{"formula": "clean Ru(10-10) vs. amorphous SiO2 with 4.1 OH/nm²", "case": "initial uptake of HfCl4 with no inhibitor, precursor at 10 Pa", "xc": "transition-state theory on r2SCAN+rVV10 (no better than guessing on published processes)", "remark": "this method missed its lab check on sticking probabilities; first steps on ideal surfaces, not a film's selectivity; one patch of a glass that a learned potential made; the slab has a lower form; this approach missed its lab check on selectivity; uptake on Ru(10-10) may be too high", "log10 of the uptake rate on Ru(10-10) over that on SiO2 (150 °C)": 0.0, "log10 of the uptake rate on Ru(10-10) over that on SiO2 (250 °C)": 0.0, "log10 of the uptake rate on Ru(10-10) over that on SiO2 (350 °C)": 0.0}
{"formula": "B- and P-doped silica glass with B:P:Si = 3:2:14 (simulated as Si28B6P4O75)", "case": "reaction P-O + H2O → P-OH + H-O of one molecule with one P-O bond, at one 1.58 Å bond picked for a low product, with the attacked P bonded to 4 O, and the leaving O to 1 P and 1 Si at an angle of 122° to the bond, at the transition state", "xc": "r2SCAN+rVV10", "remark": "the glass is a bond-switching model; other bonds change too", "Bader charge of the attacked P [e]": 3.71, "Bader charge of the leaving O [e]": -1.48, "Bader charge of the molecule's O [e]": -1.35, "Bader charge of the transferred H [e]": 0.66}
{"formula": "one extra H2O molecule (intact or dissociated into two OH groups) in a-InGaZnO4 (cooling rate 270 K/ps)", "case": "at a site beside a void where it rests at charge 0 as two hydroxyls, with O bonded to Ga at 2.04 Å, In at 2.15 Å, In at 2.27 Å, and O bonded to Zn at 2.00 Å, In at 2.22 Å, In at 2.35 Å", "xc": "HSE06", "remark": "a learned potential made the glass; not checked against measurements, and a related check on crystals missed; one site in one model", "energy as two hydroxyls less that as the whole molecule [eV]": -0.31}
{"formula": "tetragonal (P42/nmc) HfO2 with Al on 6.25% of the cation sites and compensating vacancies on 1.56% of the O sites, with the dopants filling adjacent cation planes in turn, normal to the polar phase's b axis", "case": "stress-free, Hf30Al2O63 cell", "xc": "HSE06", "remark": "not checked against measurements; the tetragonal cell is distorted, and is tetragonal only on average; the cell is held, and may deform if free", "mean optical permittivity": 4.34}
{"formula": "H/Si(110) (H-capped everywhere but the reacting site)", "case": "band of the Si-H stretch of SiH bonded to three Si (2 modes per cell) at the reacting site before the step BH3(g) → BH2* + H* (at two bonded surface atoms (bare Si and bare Si)), 1.3 nm² cell", "xc": "PBEsol", "remark": "not checked against measurements", "infrared intensity (per cell, field normal to the surface) [km/mol]": 16}
{"formula": "Ru(PF3)(a) → Ru(a) + PF3(a) step on the Ru(0001) slab with a pre-existing P adlayer of 5.9 atoms per nm²", "case": "1.02 nm² cell", "xc": "r2SCAN+rVV10//rev-vdW-DF2", "remark": "this method puts whole depositions too far uphill; the surface itself rearranges; an adsorbed state may be short-lived", "reaction energy (each species adsorbed separately) [eV]": 0.16}
{"formula": "(111) SrF2 surface", "case": "reaction Sr* + 2 F* + Hacnac(g) → Sr vacancy + SrF(acnac)(g) + HF(g) (acnac = 4-iminopent-2-en-2-olate) at a top Sr atom (originally bonded to 7 F), 1.29 nm² cell", "xc": "RPBE//r2SCAN+rVV10", "remark": "r2SCAN+rVV10 missed its lab check on which materials etch", "overall reaction energy per atom removed [eV]": 5.13}
{"formula": "zinc-blende SiGe", "sg": "F-43m", "case": "P on Ge's site next to a vacancy of Si, an ordered alloy, charge 0, spin 1/2, about Cs symmetry, nucleus: Si with 4 Ge at 2.40 to 2.41 Å, 6.1 Å from the atom with the most spin, mean of 2 alike", "xc": "r2SCAN on HSE06 geometries", "net spin on the atom (in its Voronoi cell) [electrons]": 0.019}